First-principles data

Task: estimate the GAM result for In3Ga2As2Sb3 (space group R3m).
Answer: calculated energy gap 0.00 eV

Task: estimate the PBEsol result for orthorhombic ordered HgSe0.2Te0.8 (space group Imm2).
Answer: formation energy from the elements -0.16 eV atom⁻¹

Task: estimate the LDA result for cubic RhPTe (space group P213).
Answer: formation energy from the elements -0.59 eV atom⁻¹

Q: What does r2SCAN give for orthorhombic TaBiV2O10 (space group Amm2) (fixed TaNbV2O10 cell)?
A: The lowest zone-center optical phonon frequency (negative if imaginary) is -59.46 cm-1, the ⟨ε_∞⟩ is 5.335 and the orientationally averaged refractive index in the long-wavelength limit is 2.310.

Task: estimate the PET-MAD-S 1.6+D3(BJ) (machine-learned potential) result for LaSc2F3At6 (space group Cm) (remark: without LO-TO splitting).
Answer: highest phonon wavenumber at q = 0 (without LO–TO splitting) 281 cm-1

Q: What does PBEsol give for tetragonal BeAg2Br4 (space group I-42m)?
A: The orientationally averaged effective hole mass (harmonic average) is 0.844 mₑ, the modulus of rigidity (Hill average) is 4.89 GPa, the Young's modulus E in the Hill approximation is 13.42 GPa, the elastic tensor component C11 is 20.84 GPa, the elastic tensor component C12 is 12.73 GPa and the elastic tensor component C13 is 18.54 GPa.

Q: What does PET-OMAD-S (machine-learned potential) give for YAgIn5 (space group P4/mmm)?
A: The elastic tensor component C44 is 15.36 GPa, the Voigt-Reuss-Hill Poisson ratio ν_VRH is 0.376, the polycrystalline P-wave velocity is 3.198 km s⁻¹, the transverse elastic wave velocity in the polycrystal is 1.425 km s⁻¹ and the θ_D from the mean sound velocity is 166.3 K.

Task: estimate the PBEsol result for trigonal Zr2PdCu3Al2 (space group P3m1) (remark: without LO-TO splitting).
Answer: highest phonon wavenumber at q = 0 (without LO–TO splitting) 328 cm-1

Task: estimate the PET-MAD-S 1.6 (machine-learned potential) result for NaFeS3 (space group R-3) (remark: doubtful: it relaxed to a cell whose proportions differ from the given one's by over 8%; without LO-TO splitting).
Answer: highest phonon wavenumber at q = 0 (without LO–TO splitting) 403 cm-1

Q: What does PBEsol give for tetragonal NiCu6Zn (space group P4/mmm)?
A: The electron-phonon resistivity at 300 K is 3.9 μΩ-cm.

Q: What does PBEsol give for tetragonal WRh6Sn (space group P4/mmm) (remark: without LO-TO splitting)?
A: The highest phonon wavenumber at q = 0 (without LO–TO splitting) is 240 cm-1.

Q: What does MACE-MPA-0 (machine-learned potential) give for Ba2PdPtGe6 (space group Amm2) (remark: without LO-TO splitting)?
A: The highest phonon wavenumber at q = 0 (without LO–TO splitting) is 198 cm-1.

Q: What does PBEsol+DMFT give for cubic Ti2MoAu (space group Fm-3m)?
A: The largest long-lived d-shell local moment in the paramagnetic state is 0.148 μ_B, the largest instantaneous d-shell magnetic moment is 1.696 μ_B and the ratio of the quasiparticle effective mass to the band mass is 1.138.

Task: estimate the PBEsol result for tetragonal LuMnNO (space group P4/mmm) (remark: not the ground state).
Answer: atomic volume 11.7 Å3/atom

Task: estimate the TPSS result for tetragonal HfMo5 (space group P4/mmm).
Answer: atomic volume 16.4 Å3/atom

Q: What does r2SCAN give for monoclinic Y4PAsBiSb (space group P2/m) (remark: without LO-TO splitting)?
A: The highest phonon wavenumber at q = 0 (without LO–TO splitting) is 249 cm-1.